Calculated properties

Formula & Space group & Case & Method & Result \\
\hline
Ti$_3$TaS$_2$Te$_5$Se & No. 6 & - & HSE06+D3(BJ) & N(E) within ~0.4 eV of E$_F$ 0.387 states/eV per atom \\
Zr$_5$Ga$_4$ & No. 193 & lead on the gallium site (8-fold site), 1 in 16 & r2SCAN+SOC & N(E) within ~0.4 eV of E$_F$ 0.870 states/eV per atom \\
TaNb$_3$AsP$_3$ & No. 8 & neutral antisite arsenic on the niobium sublattice (site 1 of 6), 32-atom cell & r2SCAN+SOC & N(E) within ~0.4 eV of E$_F$ 0.329 states/eV per atom \\
L12 triiron aluminide & - & palladium on the iron site, 4.17% Pd & GGA-PBEsol & N(E) within ~0.4 eV of E$_F$ 0.754 states/eV per atom; near-E$_F$ spin polarization -27.23 %; total magnetization of the cell 52.16 μB; largest local spin magnetic moment μ$_{spin}$ 2.327 μB \\
Zr$_3$TaN$_2$ & No. 63 & - & vdW-DF3-opt2 & N(E) within ~0.4 eV of E$_F$ 0.459 states/eV per atom \\
ZrTiNbN$_3$ & No. 15 & neutral antisite zirconium on the niobium sublattice, 36-atom cell & r²SCAN & N(E) within ~0.4 eV of E$_F$ 0.395 states/eV per atom \\
Ta$_4$SnC$_2$As & No. 187 & - & vdW-DF3-opt2 & N(E) within ~0.4 eV of E$_F$ 0.390 states/eV per atom \\
TaSnS$_3$Se & No. 156 & - & r2SCAN-L & N(E) within ~0.4 eV of E$_F$ 0.300 states/eV per atom \\
BaSrNiPtPb$_6$ & No. 38 & - & r²SCAN & N(E) within ~0.4 eV of E$_F$ 0.414 states/eV per atom; VRH shear modulus G 14.28 GPa; Hill Young's modulus E$_H$ 39.37 GPa; ΔH$_{mix}$ relative to BaSrPt$_2$Pb$_6$ (Amm2) and BaSrNi$_2$Pb$_6$ (Amm2) 0.089 meV per atom; Poisson's ratio from the Hill-averaged bulk and shear moduli 0.379; longitudinal wave velocity of the polycrystalline aggregate 2.711 km s⁻¹ \\
Mg$_2$InBi & No. 123 & arsenic on the bismuth site, 1 in 8 & WC & N(E) within ~0.4 eV of E$_F$ 0.381 states/eV per atom \\
Sc5BiTe4 & Immm & neutral Bi-on-Sc antisite (site 2 of 3), 30-atom cell & HISS & N(E) within ~0.4 eV of E$_F$ 0.508 states/eV per atom \\
Zr$_6$CN & No. 163 & - & SG4 & N(E) within ~0.4 eV of E$_F$ 0.900 states/eV per atom \\
BaInAuGe$_2$ & No. 107 & - & HSE & N(E) within ~0.4 eV of E$_F$ 0.313 states/eV per atom \\
Al$_2$PAs & No. 12 & germanium on the phosphorus site, 1 in 12 & optB86b-vdW & N(E) within ~0.4 eV of E$_F$ 0.245 states/eV per atom \\
LaPdAuSn$_2$ & No. 129 & neutral vacant gold site, 30-atom cell & GGA-PBEsol & N(E) within ~0.4 eV of E$_F$ 0.476 states/eV per atom \\
Ni$_5$PdAgBi & No. 38 & - & r²SCAN & N(E) within ~0.4 eV of E$_F$ 0.893 states/eV per atom; near-E$_F$ spin polarization -51.89 %; VRH shear modulus G 51.73 GPa; Hill Young's modulus E$_H$ 139.6 GPa; largest local spin magnetic moment μ$_{spin}$ 0.487 μB; ΔH$_{mix}$ relative to Pd$_6$AgBi (P4/mmm) and Ni$_6$AgBi (P4/mmm) 24.25 meV per atom \\